Computed values

crystal, case, functional, remark, result, experiment
wurtzite InSb, -, DFT (PBEsol), doubtful, crystal density 5.735 g/cm³, "InSb (cubic, F-43m): density 5.775 g/cm³ (300 K)"
MnS2, "2D sheet, bilayer, one layer rotated by 180°, S directly above Mn", r2SCAN meta-GGA, -, calculated E_g 0.2 eV, -